DFT results

ε-Ag₃Sn(100) slab [No. 59], 4.8 Å thick
functional: GGA-PBE
DOS within ~0.2 eV of E_F: 0.463 states/eV per atom

TiNbCo4 [F-43m], Al substituting for Co, 1 in 16
functional: r²SCAN+rVV10
DOS within ~0.4 eV of E_F: 1.147 states/eV per atom
spin polarization near the Fermi level: 2.02 %
maximum local spin moment: 1.440 μB

Ni-Cu compound NiCu [No. 129]
functional: GGA-PBEsol
magnetic moment per atom: 0.17 μ_B/atom

InGaAlP3 [P3m1], Sn substituting for In, 1 in 4
functional: r²SCAN+D3(BJ)
remark: doubtful: it includes the strain energy of another functional's geometry
substitution energy: 1.50 eV

zinc-blende cadmium(II) telluride(110) slab, 6.9 Å thick
functional: GGA-PBEsol
avg. NN distance r_NN: 2.768 Å
vertical distance between the film's topmost and bottommost nuclei: 4.965 Å
minimum atomic pair distance r_min: 2.755 Å

Ga₃AlP₂As₂ [No. 156]
functional: GGA-PBEsol
unit cell dimension a: 3.916 Å
unit-cell parameter c: 12.90 Å

NbWO4 [Cmmm], (100) surface, 10.6 Å film
functional: r²SCAN
DOS within ~0.2 eV of E_F: 0.479 states/eV per atom

calcium magnesium iodide CaMg₂I₆, neutral Vac_I (next to 3 Mg) in a sheet, 27-atom simulation cell
functional: HSE
calculated maximum gap around the Fermi energy: 2.750 eV
calculated energy gap between occupied and unoccupied states: 1.146 eV
total magnetization of the cell: 1 μB
maximum local spin moment: 0.048 μB

titanium tin selenide Ti₃SnSe₈, neutral Sn_Se (next to 1 Sn and 2 Ti) in a sheet, 36-atom simulation cell
functional: GGA-PBE
remark: doubtful
WF: 5.09 eV

ordered InP₀.₈Sb₀.₂(112̄0) slab [No. 160], 8.5 Å thick
functional: GGA-PBEsol
calculated E_g^dir: 1.081 eV

Si3C [R3m], (11-20) surface, 4.9 Å film
functional: GGA-PBEsol
WF: 5.10 eV

HfSi₃O₈ [No. 12], neutral Vac_O (site 3 of 3), vs. pure elements, 24 atoms/cell
functional: GGA-PBE
remark: doubtful: it includes the strain energy of another functional's geometry
defect formation enthalpy ΔH_f: 5.74 eV